atomic Al adsorbed on Al/Rh-terminated RhAl(110) precovered with 5.9 P per nm², surface cell area 1.01 nm² / rev-vdW-DF2 (remark: the surface itself rearranges) / nearest surface P distance from adsorbate Al 2.36 Å / nearest surface Rh distance from adsorbate Al 2.64 Å / minimum Al(ads)-Al(surf) bond distance 2.67 Å